DFT results

LAK ΔSCF on r2SCAN geometries run on glassy Ga2O3, Ga atom (neighbours O at 1.89, 1.93, 1.96 and 2.01 Å; H at 1.66 Å; nearest metal Ga at 2.68 Å; 1.66 Å from the defect) at interstitial H (charge -1; as H on metal; nearest metals Ga at 1.7 Å, Ga at 1.9 Å, Ga at 2.8 Å, Ga at 3.2 Å and Ga at 3.3 Å) (remark: not checked against measurements; a learned potential made the glass; usually not the lowest form at this charge; without the cell's charged background, about 0.2 eV higher per unit of positive charge) finished: gallium 2p core-level binding energy minus its mean value in the film without defects = -0.49 eV
PBEsol ΔSCF on HSE06 geometries run on pseudomorphic Al0.25Ga0.75N on GaN(0001), Ga atom (bonded to 4 N at 1.95 to 1.96 Å; 3.4 Å from the defect's centre; 4.2 Å into the Al0.25Ga0.75N from the interface at the Ga face (0001) of GaN) (the higher in binding energy of 2 such) at interstitial H (charge +1; 5.3 Å into the Al0.25Ga0.75N from the interface at the Ga face (0001) of GaN) in a stack (remark: atoms' shifts narrowly missed their lab check; one small model of the interface; the alloy is an ordered stand-in) finished: Ga 2p binding energy shift with respect to the same atom without the defect = 0.28 eV, Ga 2p core-level shift in the initial-state approximation, with respect to the same atom in the absence of the defect = 0.28 eV, contribution of final-state screening to the gallium 2p XPS shift compared with the same atom without the defect = 0.00 eV
HSE06 ΔSCF on r2SCAN geometries run on amorphous Ga-Zn mixed oxide with a molar Ga-to-Zn ratio of 1:2, metal atom (of those within 4 Å) whose 1s level changes most at an O vacancy (charge +2) (remark: not checked against measurements; a learned potential made the glass; without the cell's charged background, about 0.2 eV higher per unit of positive charge; some sites include a lasting rearrangement of the glass) finished: mean Ga 2p core-level binding-energy shift over 6 Ga sites (relative to the Ga mean in the defect-free film) = 0.47 eV, Ga 2p CLS (min. of 6 Ga sites, site BE minus average Ga BE in the defect-free film) = -0.35 eV, highest Ga 2p core-level shift among 6 Ga sites, relative to the mean Ga 2p binding energy of the defect-free film = 1.07 eV, Ga 2p core-level shift (CLS) averaged over the 3 sites with 3 O as bonded neighbours and referenced to the mean Ga binding energy in the defect-free film = 0.88 eV, Ga 2p core-level shift (CLS) averaged over the 3 sites with 4 O as bonded neighbours and referenced to the mean Ga binding energy in the defect-free film = 0.05 eV
HSE06 ΔSCF on r2SCAN geometries run on amorphous Ga-Zn mixed oxide with a molar Ga-to-Zn ratio of 2:1, Ga atom (neighbours O at 1.83, 1.86 and 1.90 Å; H at 1.58 Å; nearest metal Ga at 3.10 Å; 1.58 Å from the defect) at an O vacancy holding two H (charge +2; as one H on metal and a hydroxyl; the missing O was bonded to 2 Ga and 2 Zn; nearest metals Ga at 1.7 Å, Ga at 2.3 Å, Zn at 2.4 Å, Zn at 2.5 Å and Ga at 3.5 Å) (remark: not checked against measurements; a learned potential made the glass; without the cell's charged background, about 0.2 eV higher per unit of positive charge) finished: gallium 2p core-level binding energy minus its mean value in the film without defects = 0.18 eV
HSE06 ΔSCF run on amorphous SiO2 on amorphous InGaZnO4, Ga atom (bonded to 3 O at 1.83 to 1.89 Å and 1 N at 1.91 Å; bonded to the added N; 2.7 Å into the amorphous InGaZnO4 from the interface) at an O vacancy with added N (charge 0; spin moment 1 μB; 1.3 Å into the amorphous InGaZnO4 from the interface) in a stack (remark: atoms' shifts narrowly missed their lab check; one small model of the interface; the mean of any spin-split line) finished: Ga 2p binding energy shift relative to the average inside the defect-free amorphous InGaZnO4 = -0.26 eV